Formula & System & Functional & Remark & Result \\
\hline
amorphous Ga-Zn-O with Ga:Zn = 2:1 & Ga atom (bonded to 6 O; to 4 O without the defect; 2.66 Å from the defect) at interstitial H (charge -1; as a hydroxyl; nearest metals Ga at 2.5 Å, Ga at 2.7 Å, Ga at 3.1 Å, Ga at 3.3 Å and Ga at 3.3 Å) & r2SCAN & such values missed their lab check; a learned potential made the glass; metals trap two of the electrons; includes a lasting rearrangement of the glass & C_Q(⁷¹Ga) -21.2 MHz; η (EFG) 0.54 \\
amorphous In-Ga-O with In:Ga = 1:5 & Ga atom (bonded to 4 O; 1.75 Å from the defect) at an O vacancy (charge +2; the missing O was bonded to 1 In and 2 Ga; nearest metals Ga at 1.7 Å, Ga at 2.3 Å, In at 2.5 Å, Ga at 3.0 Å and Ga at 3.2 Å) & LAK on r2SCAN geometries & such values missed their lab check; a learned potential made the glass & C_Q(⁷¹Ga) 11.1 MHz \\
amorphous Ga2O3 & Ga atom (bonded to 4 O; to 5 O without the defect; 3.61 Å from the defect) at an O vacancy with one H 2.5 Å away (charge -1; as H on metal; the missing O was bonded to 3 Ga; the metals nearest to the vacant site are Ga at 1.1 Å, Ga at 1.6 Å, Ga at 2.5 Å, Ga at 3.1 Å and Ga at 3.4 Å) & r2SCAN & such values missed their lab check; a learned potential made the glass; metals trap two of the electrons & C_Q(⁷¹Ga) 11.3 MHz; η (EFG) 0.83 \\
amorphous In-Ga-Zn oxide (In:Ga:Zn = 5:1:6) & Ga atom (bonded to 4 O; 3.85 Å from the defect) at interstitial H (charge -1; as H on metal; nearest metals Zn at 1.6 Å, Zn at 1.7 Å, In at 3.1 Å, In at 3.4 Å and Zn at 3.4 Å) & LAK on r2SCAN geometries & such values missed their lab check; a learned potential made the glass; usually not the lowest form at this charge; includes a lasting rearrangement of the glass; the sign means little, as η is near 1 & C_Q(⁷¹Ga) -13.9 MHz \\
amorphous In-Ga-Zn-O (In:Ga:Zn = 1:3:2) & Ga atom (bonded to 4 O; 2.99 Å from the defect) at interstitial H (charge -1; as a hydroxyl; nearest metals Ga at 2.4 Å, Zn at 2.5 Å, In at 2.6 Å, Zn at 2.8 Å and Zn at 2.8 Å) & HSE06 on r2SCAN geometries & such values missed their lab check; a learned potential made the glass; metals trap two of the electrons, and in HSE06 such forms are almost never as stable as charge +1 & C_Q(⁷¹Ga) 19.1 MHz \\
amorphous In-Ga-Zn-O (In:Ga:Zn = 2:3:1) & Ga atom (bonded to 4 O at 1.82 to 1.87 Å), quenched, defect-free, sample ID 4 & HSE06 on r2SCAN geometries & such values missed their lab check; a learned potential made the glass & C_Q(⁷¹Ga) 16.6 MHz \\
amorphous In-Ga-O with In:Ga = 3:1 & Ga atom (bonded to 4 O; 3.65 Å from the defect) at an O vacancy holding one H (charge -1; as H on metal; the missing O was bonded to 2 In and 2 Ga; nearest metals Ga at 1.8 Å, In at 2.3 Å, In at 2.6 Å, Ga at 3.4 Å and Ga at 3.5 Å) & LAK on r2SCAN geometries & such values missed their lab check; a learned potential made the glass; the structure isn't a minimum in HSE06; it may ionize in a larger cell; metals trap two of the electrons, and in HSE06 such forms are almost never as stable as charge +1; includes a lasting rearrangement of the glass & C_Q(⁷¹Ga) 22.0 MHz \\
amorphous Ga-Zn oxide (Ga:Zn = 1:2) & Ga atom (with a share of the trapped electrons; neighbours O at 1.88, 1.88 and 1.96 Å; nearest metal Zn at 2.37 Å; 1.71 Å from the defect) at an O vacancy (charge 0; the missing O was bonded to 1 Ga and 3 Zn; nearest metals Zn at 1.4 Å, Ga at 1.7 Å, Zn at 2.5 Å, Zn at 2.7 Å and Zn at 2.8 Å) & HSE06 on r2SCAN geometries & such values missed their lab check; a learned potential made the glass; the sign means little, as η is near 1 & C_Q(⁷¹Ga) -19.6 MHz; η (EFG) 0.94 \\
amorphous In-Ga-Zn-O (In:Ga:Zn = 2:1:3) & Ga atom (bonded to 4 O; 1.94 Å from the defect) at an O vacancy (charge +2; the missing O was bonded to 2 Ga and 2 Zn; nearest metals Ga at 1.9 Å, Zn at 2.4 Å, Ga at 2.4 Å, Zn at 2.5 Å and Zn at 3.6 Å) & HSE06 on r2SCAN geometries & such values missed their lab check; a learned potential made the glass; includes a lasting rearrangement of the glass & C_Q(⁷¹Ga) 28.0 MHz \\
amorphous In-Ga-Zn-O (In:Ga:Zn = 3:2:1) & Ga atom (bonded to 4 O at 1.79 to 1.93 Å), quenched, defect-free, sample ID 6 & r2SCAN & such values missed their lab check; a learned potential made the glass & C_Q(⁷¹Ga) 20.8 MHz; η (EFG) 0.54 \\
amorphous Ga-Zn-O with Ga:Zn = 1:5 & Ga atom (bonded to 4 O; 3.43 Å from the defect) (the lower in coupling of 2 such) at interstitial H (charge -1; as a hydroxyl; nearest metals Ga at 2.3 Å, Zn at 2.6 Å, Zn at 2.7 Å, Ga at 2.7 Å and Ga at 3.4 Å) & LAK on r2SCAN geometries & such values missed their lab check; a learned potential made the glass; metals trap two of the electrons, and in HSE06 such forms are almost never as stable as charge +1; the sign means little, as η is near 1 & C_Q(⁷¹Ga) 11.2 MHz \\
amorphous Ga-Zn oxide (Ga:Zn = 5:1) & Ga atom (bonded to 4 O at 1.83 to 1.86 Å), defect-free, quenched sample 8 & r2SCAN & such values missed their lab check; a learned potential made the glass & C_Q(⁷¹Ga) 10.0 MHz; η (EFG) 0.14 \\